{"formula": "one F atom replacing one O atom in amorphous In-Ga-Zn oxide (In:Ga:Zn atomic ratio 1:3:2)", "case": "at an O site originally bonded to Ga at 1.84 Å, Ga at 1.85 Å, Zn at 1.99 Å, Fermi level at the conduction band minimum, against ½F2 and ½O2", "xc": "DFT-r2SCAN", "remark": "a learned potential made the glass; not checked against measurements; one site in one model", "formation energy in charge state +1 [eV]": -0.29}
{"formula": "gas-phase EI fragmentation pathway NiHI + e⁻ → NiH + I⁺ + 2e⁻", "xc": "CCSD(T)//ωB97X-D3(BJ)", "remark": "not checked against measurements; includes a large, rough spin-orbit shift", "thermochemical threshold at 0 K [eV]": 12.40}
{"formula": "gaseous tetrakis(diethylamido)zirconium (Zr(NEt2)4)", "case": "C atom (bonded to 3 H and C; one of 8 alike), isolated molecule", "xc": "RPBE ΔSCF on r²SCAN+rVV10 geometries", "remark": "its lab check passed, but lacked some of these elements", "C 1s photoelectron peak position on a vacuum-referenced binding-energy scale calibrated with one experimental line [eV]": 289.91, "shift in C 1s core ionisation energy relative to carbon attached to 4 H in CH4 gas [eV]": -0.93}
{"formula": "carbon-doped oxide (SiCOH) with two CH3 for every three Si (amorphous Si27C18O45H54 model)", "case": "reaction Si-O + H2O → Si-OH + H-O of one molecule with one Si-O bond, at one 1.61 Å bond picked for a low transition state, with the attacked Si bonded to 4 O, and the leaving O to 2 Si at an angle of 133° to the bond, in the product", "xc": "r²SCAN+rVV10", "remark": "the glass is a bond-switching model", "attacked-Si Bader charge [e]": 3.26, "leaving O Bader charge [e]": -1.48, "Bader charge on the O atom of the molecule [e]": -1.49, "Bader effective charge of the H atom that undergoes transfer [e]": 0.66}
{"formula": "W_5/O-TiN(111) (full O layer on the next N sites)", "case": "lowest form found, unreacted with the surface", "xc": "RPBE", "remark": "the same calculation in r2SCAN+rVV10 missed its lab check; rests on an intact structure that is metastable against reacting with the surface; an idealized termination", "ΔE of fission into supported clusters of size 3 and 2 [eV]": 4.21}
{"formula": "gaseous Sn(CH2SiMe3)Cl3", "case": "name: trichloro(trimethylsilylmethyl)tin", "xc": "r²SCAN-D4//ωB97X-D3(BJ)", "remark": "not checked against measurements", "ionisation energy (vertical) [eV]": 9.68, "electron affinity (vertical) [eV]": 0.41, "adiabatic electron affinity (AEA) [eV]": 1.89, "anion VDE [eV]": 3.24}
{"formula": "CH3C(O)OOH + GeH2(GeH3)2 → CH3COOH + GeH(OH)(GeH3)2 (in water)", "case": "undissociated molecules at 1 mol/L in pure water, no explicit solvent", "xc": "DLPNO-CCSD(T)/CBS//B3LYP-D4 plus ωB97M-V/SMD solvation", "remark": "checked against only a few measurements", "reaction free energy at 25 °C [kJ/mol]": -361.4}
{"formula": "unsupported 4-cation-layer Hf0.5Zr0.5O2 (110) slab cleaved from the tetragonal P42/nmc phase", "case": "indexed on a 3.6 × 3.6 × 5.2 Å cell, Hf and Zr in alternate planes, bare, held to its symmetry", "xc": "one-shot HSE06 on r²SCAN+rVV10 orbitals and geometries", "remark": "this method missed its lab check; keeps its phase only while its symmetry is held; the k-mesh can miss a band edge", "IE from the bulk valence band edge (two-face mean) [eV]": 9.03}
{"formula": "unsupported (100) nanosheet comprising 6 cationic layers of orthorhombic Pca21-ZrO2", "case": "polar axis c, 1×2 cell, bare, doped with 1 La for Zr and 1 interstitial H per 51 Å² cell, dopants in the second cation layer", "xc": "one-shot HSE06 on r²SCAN+rVV10 orbitals and geometries", "remark": "not checked against measurements; includes a move of the H to the surface", "dopant formation energy with H2O and hexagonal La2O3 as sources and monoclinic ZrO2 as sink [eV per La]": -0.510}
{"formula": "gas-phase reaction SnMe(NMe2)3 → SnMe(NMe2)2 + NMe2", "xc": "PBE0-D3(BJ)", "remark": "not checked against measurements", "enthalpy of bond dissociation at 298 K [kJ/mol]": 228.5, "entropy of reaction at 298 K and 1 bar [J/(mol K)]": 198}
{"formula": "bare h-La2O3(0001)", "case": "surface O atom (bonded to 4 La; 1.1 Å below the adsorbate-free surface's top heavy atom) beside reacted acetic acid (split into C2H3O2 (on La) and H (on O)), coverage 0.83 per nm²", "xc": "r²SCAN on r²SCAN+rVV10 geometries", "remark": "other products may be lower", "Bader charge on O in the ground state [e]": -1.34}
{"formula": "osmium", "sg": "P63/mmc", "case": "self-supporting film (orientation (0001), thickness 4.1 nm), 19 atomic layers, 300 K, current along [11-20], by projection on atomic spheres", "xc": "DFT-r2SCAN", "remark": "a lower magnetic state may have been missed", "layer-resolved ballistic conductance fraction (layer 1 from the top) [%]": 7.4, "layer-resolved ballistic conductance fraction (layer 2 from the top) [%]": 4.7, "layer-resolved ballistic conductance fraction (layer 3 from the top) [%]": 5.1, "layer-resolved ballistic conductance fraction (layer 4 from the top) [%]": 5.1, "layer-resolved ballistic conductance fraction (layer 5 from the top) [%]": 5.0, "layer-resolved ballistic conductance fraction (layer 6 from the top) [%]": 4.9}